DFT results

According to r2SCAN, Sc2Ni3Sn2 (space group R3m) has a rigidity modulus of 58.6 GPa, a Young's modulus of elasticity of 151 GPa, a Poisson's ratio (μ) of 0.29, a D_calc of 7.14 g cm⁻³, a bulk modulus of 121 GPa and a universal anisotropy index A^U of 0.23.

At the r2SCAN level, HfNi9Si2 (space group P4/mmm) shows an imaginary part of the interband dielectric function at 0.5 eV of 31, an imaginary part of the interband dielectric function at 0.75 eV of 42, an imaginary part of the interband dielectric function at 1 eV of 53, an imaginary part of the interband dielectric function at 1.25 eV of 50, an imaginary part of the interband dielectric function at 1.5 eV of 48 and an imaginary part of the interband dielectric function at 2 eV of 27.